At the r²SCAN+rVV10 level, the band of the Mo-O stretch of O bonded to Mo and Si (mixed with the Si-O stretch of O bonded to Mo and Si; one mode per cell) at the reacting site before the step O-MoCl4* + NH3 → O-MoCl3(NH2)* + HCl (earlier: MoCl5 binds at O-H and loses Cl as HCl) on α-cristobalite SiO$_{2}$(101) surface with 4.9 single silanol groups per nm² (1.6 nm² surface cell) (remark: such values missed their lab check in r2SCAN+rVV10) shows a harmonic frequency of 954 cm-1.
At the RPBE//rev-vdW-DF2 level, NHN adsorbed on W(110) (remark: the same calculation in rev-vdW-DF2 missed its lab check) shows a formation energy w.r.t. NH$_{3}$(g) + H$_{2}$(g) of 0.46 eV.
At the r2SCAN level, an In atom (neighbours O at 2.04, 2.05, 2.09 and 2.24 Å; nearest metal Zn at 2.98 Å; 2.43 Å from the defect) at an O vacancy (charge +1; the missing O was bonded to 4 In; nearest metals In at 2.2 Å, In at 2.3 Å, In at 2.4 Å and In at 2.7 Å) in amorphous In-Ga-Zn oxide (In:Ga:Zn = 10:1:1) (remark: not checked against measurements; a learned potential made the glass; it may ionize in a larger cell; this method's Ga and In couplings were 30 to 70% too small in two measured radicals; the isotropic part lacks core polarization; this form is never the stable one in HSE06) shows an isotropic hyperfine constant A$_{iso}$ of ¹¹⁵In of 249 MHz, a weakest principal hyperfine coupling to the indium-115 nucleus of 247 MHz, an intermediate-magnitude principal value of the ¹¹⁵In hyperfine tensor of 249 MHz and a ¹¹⁵In A-tensor principal value (largest by absolute value) of 251 MHz.
According to r²SCAN+rVV10, the reaction Hf-O + HBr → Hf-Br + H-O of one molecule with one Hf-O bond in amorphous HfO2 (at one 2.08 Å bond picked for a low product, with the attacked Hf bonded to 6 O, and the leaving O to 3 Hf at angles of 111° and 139° to the bond, before the molecule comes) (remark: a learned potential made the glass) has a partial charge of the attacked hafnium from Bader analysis of 2.63 e and a Bader charge on the leaving O atom of -1.30 e.
According to B2GP-PLYP-D3(BJ)//ωB97X-D3(BJ), the dissociative (e,2e) reaction of gas-phase CuBr yielding Cu⁺ and atomic Br (remark: not checked against measurements; includes a large, rough spin-orbit shift) has a thermochemical reaction threshold ΔE(0 K) of 11.04 eV.
At the HSE06-D3//r²SCAN+rVV10 level, SiMe3(NMe2) adsorbed on Si0.5Ge0.5(100), with OH on each dimer's Si and H on its Ge, on alternate sides of the row (0.82 intact molecules per nm²) (remark: not checked against measurements; one random arrangement of the alloy) shows an adsorption energy (negative if bound) of -0.90 eV.
At the r2SCAN level, an O atom (bonded to 2 Ga and 1 Zn; 3.47 Å from the defect) at interstitial H (charge -1; as a hydroxyl; nearest metals Zn at 2.5 Å, Zn at 2.6 Å, Zn at 2.7 Å, Ga at 2.8 Å and Ga at 2.8 Å) in amorphous mixed oxide of indium, gallium and zinc in the atomic proportions 1:3:6 (remark: not checked against measurements; a learned potential made the glass; metals trap two of the electrons, and in HSE06 such forms are almost never as stable as charge +1; without the cell's charged background, about 0.2 eV higher per unit of positive charge; with the core hole its sign may differ) shows a ΔE$_{B}$(O 1s, initial state) with respect to the pristine-film O average of -0.15 eV and an O 1s binding energy shift in the initial-state approximation, relative to the same atom without the defect of 0.02 eV.
According to scalar-relativistic r²SCAN, a pair of neutral S and Rb atoms in vacuum (CM-frame energies, classical scattering off the repulsive wall of the lowest electronic state found) (remark: not checked against measurements) has a momentum-transfer cross section at 100 eV of 4.06 Å², a momentum-transfer cross section at 300 eV of 2.38 Å², a momentum-transfer cross section at 1000 eV of 1.13 Å² and a momentum-transfer cross section at 3000 eV of 0.533 Å².
At the LAK on r²SCAN geometries level, an O atom (bonded to 1 In, 1 Ga and 2 Zn; 2.97 Å from the defect) at an O vacancy (charge 0; the missing O was bonded to 1 Ga and 3 Zn; nearest metals Zn at 1.4 Å, Ga at 1.6 Å, Zn at 2.0 Å, Zn at 2.0 Å and Ga at 3.1 Å) in amorphous mixed oxide of indium, gallium and zinc in the atomic proportions 1:3:2 (remark: such values missed their lab check; a learned potential made the glass) shows an electric quadrupole coupling constant C_Q of the O-17 nucleus of -2.69 MHz.
According to harmonic transition-state theory on RPBE//rev-vdW-DF2, the reaction SiCl3N(CH3)2* → N(CH3)2* + SiCl3* on Ni/Si-terminated NiSi(111) (remark: only an estimate, as no saddle converged; further bonds break past the saddle; the reactant is unbound in this method, so this means little) has a log₁₀ of the forward rate constant k$_{f}$ (s⁻¹) at 200 °C of 3.7, a log₁₀ of the forward rate constant k$_{f}$ (s⁻¹) at 300 °C of 5.3 and a log₁₀ of the forward rate constant k$_{f}$ (s⁻¹) at 400 °C of 6.5.
According to RPBE//r²SCAN+rVV10, the reaction Ga* + 3 F* + CH4(g) → Ga vacancy + GaF2(CH3)(g) + HF(g) at a top Ga atom (originally bonded to 3 F and 2 O) on β-Ga$_{2}$O$_{3}$(010) slab with a fluorinated surface holding 11.6 F per nm² (1.37 nm² supercell) (remark: r2SCAN+rVV10 missed its lab check on which materials etch; the surface is metastable, as it has a lower form) has an overall reaction energy per atom removed of 2.71 eV.
At the PBEsol level, the A step (close-packed, with a square microfacet) on the (111) surface of NiSi2 (fluorite structure, unreconstructed, terrace ending in a whole Si-Ni-Si layer, one layer high, from the vicinal (112) surface with terraces 8.8 Å wide, lowest-energy edge termination in PBEsol at midway chemical potentials, whose least coordinated atom is Si with 5 neighbours, stoichiometric) (remark: such dipoles came out smaller than the few measured ones) shows a step-edge dipole p$_{step}$ per unit cell along the step (positive if the work function drops) of -0.271 D.